DFT results

ZrAs2O6F2 in P-3m1 (at 8 GPa) was studied in r2SCAN+D3(BJ), where its min. optical phonon freq. at Γ (imag. as negative) equals 48.92 cm-1.